Computed values

When the band of the bend of OH bonded to Si (mixed with the Si-O stretch of OH bonded to Si; 2 modes per cell) at the reacting site before the step O-SiMe3* + GaMe3 → O-GaMe2* + SiMe4 (earlier: SiMe3(NMe2) binds at O-H and loses NMe2 as HNMe2) on α-cristobalite SiO2(101) with 4.9 single silanols per nm² (1.6 nm² cell) is calculated with PBEsol (remark: not checked against measurements), the integrated IR absorption intensity per cell, polarised along the surface normal is 200 km/mol.